Computed values

compound  space group  case  measured  functional  remark  result
MnRu7Si4  Cm  pair in the close arrangement  -  r2SCAN meta-GGA  doubtful: it includes the strain energy of another functional's geometry  binding energy E_b of the defect pair (negative for attraction) -0.031 eV
GdCuGe  P63/mmc  -  -  r2SCAN meta-GGA  without LO-TO splitting  highest-frequency Γ mode without LO–TO splitting 235 cm^-1
Hg4ZnCd5S6Te4  Cm  -  -  SevenNet-0 (machine-learned potential)  -  average volume per atom 29.6 Å^3/atom
MgTl2SiTeSe3  Cm  -  -  r2SCAN meta-GGA  -  calculated density 5.965 g/cm3; mean NN distance 2.599 angstrom; lattice constant a 6.639 angstrom; lattice parameter b 11.90 angstrom; unit cell dimension c 6.609 angstrom; cell angle beta (conventional cell) 118.3 degrees
Zr4SiGe7  Cm  -  -  DFT (PBEsol)  -  aggregate compressional wave velocity V_P 5.712 km s⁻¹; transverse acoustic velocity v_T in polycrystalline form 3.412 km s⁻¹; θ_D from elastic constants 432.5 K
Mg2In6Ga  Immm  -  -  DFT (PBEsol)  -  average volume per atom 23.4 Å^3/atom
KAgCdSe2  P-1  -  -  PBE0  -  theoretical maximum bandgap in the neighbourhood of the Fermi energy 3.292 eV; theoretical energy gap between occupied and unoccupied states 3.292 eV
CsLiI2  Immm  -  -  DFT (PBEsol)  -  formation energy from the elements -1.55 eV atom⁻¹
Hf2SSe3  P2/m  two-dimensional (2D) nanosheet, number of layers: 1  -  rVV10  -  cleavage energy 0.38 J/m²
SrCa2Zn2Si2  R-3m  -  -  r²SCAN+SOC  doubtful: it includes the strain energy of another functional's geometry  formation energy from the elements -0.45 eV atom⁻¹
CdZnIn4O8  R3m  neutral missing In atom (6-fold site), 28-atom supercell  -  DFT (PBEsol)  -  total spin magnetic moment of the cell 3 μB; largest local magnetic moment (spin contribution) 0.503 μB
MgLaIr2Ge2  P-3m1  -  -  PET-MAD-S 1.6 (machine-learned potential)  -  formation energy from the elements -0.76 eV atom⁻¹
BeTlSbCl6  P3  two-dimensional (2D) nanosheet, number of layers: 1  -  r²SCAN+rVV10  -  formation energy from the elements -1.17 eV atom⁻¹
Zn3Al2Te6  R3  neutral missing Te atom (site 3 of 4), relative to the pure elements, supercell of 33 atoms  -  AM05  doubtful: it includes the strain energy of another functional's geometry  formation energy E_f 2.48 eV
Cs3AgF4  Immm  (100) face, 8.1 Å thick film  -  DFT (PBEsol)  -  ionization potential (IP) 3.04 eV
PtPdAgAl  P4mm  Cd substituting for Al, site fraction 1/8  -  HSE06 hybrid DFT  -  DOS near E_F (about ±0.4 eV) 0.219 states/eV per atom
Co5Pd  P4/mmm  (110) face, 3.6 Å thick film  -  r2SCAN meta-GGA  doubtful: it includes the strain energy of another functional's geometry  E_surf 2.16 J/m²
HfFePtAl  F-43m  In substituting for Al, site fraction 1/8  -  DFT (PBEsol)  -  substitutional energy 1.05 eV
HfZr2  Cmcm  (001) face, 5.1 Å thick film  bulk HfZr2 (phase not stated): band gap 0 eV (a metal, no gap)  r2SCAN meta-GGA  -  theoretical band gap E_g 0.00 eV
MnCuGa  P-6m2  (11-20) face, 6.1 Å thick film  -  DFT (PBEsol)  -  mean NN distance 2.480 angstrom; height difference between the highest and lowest nuclei in the film 4.467 angstrom; minimum distance between any two atoms 2.383 angstrom
CsH  P63/mmc  neutral Cs vacancy, 36-atom cell  CsH (Fm-3m): band gap 4.4 eV (at zero pressure)  HSE06 hybrid DFT  -  theoretical maximum bandgap in the neighbourhood of the Fermi energy 3.192 eV; theoretical energy gap between occupied and unoccupied states 0.000 eV
TiAlN2  R-3m  (11-20) face, 4.3 Å thick film  -  r2SCAN meta-GGA  -  mean NN distance 2.018 angstrom; height difference between the highest and lowest nuclei in the film 2.850 angstrom; minimum distance between any two atoms 1.976 angstrom
Sc6IrO12  R-3  neutral interstitial H atom, 38-atom supercell  -  PBE0  -  theoretical maximum bandgap in the neighbourhood of the Fermi energy 2.296 eV; theoretical energy gap between occupied and unoccupied states 2.058 eV; total spin magnetic moment of the cell 5 μB; largest local magnetic moment (spin contribution) 1.420 μB
MgScZr  P4/nmm  neutral Sc-on-Zr antisite, 24-atom supercell  -  HSE06 hybrid DFT  -  DOS near E_F (about ±0.4 eV) 0.726 states/eV per atom